We ran transition-state theory on r²SCAN+rVV10 on the reaction pyrrole → NC4H4* + H* (by N-H scission, opening one of the surface's Si-O bonds) on methylated amorphous SiO2 (a model of SiOCH), with 2.8 Si-CH3 and 1.4 OH per nm² (1.45 nm² cell, gas at 10 Pa) (remark: this method missed its lab check on sticking probabilities; one patch of a glass that a learned potential made; the slab may have a lower form; with estimated vibrations) and found that its log10 of the pre-exponential factor for the reaction from the adsorbed state in s⁻¹ at 250 °C is 11.7 and its log10(k/s⁻¹) from the adsorbed state at 250 °C is -7.6.
We ran r²SCAN+rVV10 on the reaction CoCp(CO)2 → C7H4CoO2* + H* (by C-H scission; CoCp(CO)2 = dicarbonyl(cyclopentadienyl)cobalt) at a full inhibitor layer of (dimethylamino)trimethylsilane (bound by SiMe3(NMe2) → SiC5H14N* + ½ H2; 1.9 per nm²) on clean Ru(0001) surface (1.57 nm² cell) (remark: the inhibitors move aside, over an unknown barrier) and found that its Bader charge on the reacting Ru atom in the transition state is 0.08 e, its Bader charge on the reacting C atom in the transition state is -0.27 e and its Bader charge on the reacting H atom in the transition state is 0.00 e.
When an O atom (bonded to 3 Ga and 1 Zn; to 2 Ga and 1 Zn without the defect; 2.57 Å from the defect) at an O vacancy holding one H (charge +1; as H on metal; the missing O was bonded to 1 Ga and 2 Zn; nearest metals Zn at 1.9 Å, Zn at 2.1 Å, Ga at 2.1 Å, Zn at 2.8 Å and In at 3.3 Å) in amorphous-phase InGaZnO4 is calculated with LAK on r²SCAN geometries (remark: such values missed their lab check; a learned potential made the glass; includes a lasting rearrangement of the glass), the ¹⁷O C_Q is 2.42 MHz.
When the reaction O(surface) + 2 HCl(g) → 2 Cl(surface) + H2O(g) on m-HfO2(-111), clean before modification, with 6.9 O nm⁻² converted to 2 Cl each (1.31 nm² cell) is calculated with rev-vdW-DF2//r²SCAN+rVV10 (remark: not checked against measurements; a rebuilt layer, which a real surface needn't reach), the average reaction energy from zero to this coverage is -0.67 eV and the avg. reaction energy, initial coverage 5.3 nm⁻², final coverage as stated is 0.27 eV.